GGA-PBE gives Ga3AlN4 [P3m1] (-2.25% strain applied along the [0001] axis) a static permittivity of 10.